Calculated properties

At the GGA-PBEsol level, MgIr2O6 in No. 65 shows a theoretical energy gap of 0.00 eV.

According to GGA-PBEsol, Hf2Ir2Co2InGa in P-4m2 (+2% biaxial strain in the (001) plane, other dimensions held) has a theoretical energy gap of 0.00 eV.